DFT results

r²SCAN+rVV10 predicts that Cd_i in Cd2ZnSe2S (Cmc21) (remark: with one Zn atom pushed out of its site) has a lattice volume expansion due to a single cadmium interstitial of 27.3 Å^3.
DFT-r2SCAN gives Cd_i in Ti3SiN (Cmcm) a lattice volume expansion due to a single cadmium interstitial of 28.4 Å^3 and a change in the cell's net magnetic moment due to a single cadmium interstitial of 0.00 Bohr magnetons.
DFT-r2SCAN predicts that Cd_i in tetragonal Ru2Ge3 has a lattice volume expansion due to a single cadmium interstitial of 14.5 Å^3 and a change in the cell's net magnetic moment due to a single cadmium interstitial of 0.00 Bohr magnetons.
DFT-r2SCAN predicts that Cd_i in Zr2BN (Cmcm) (remark: with one B atom pushed out of its site) has a lattice volume expansion due to a single cadmium interstitial of 25.9 Å^3.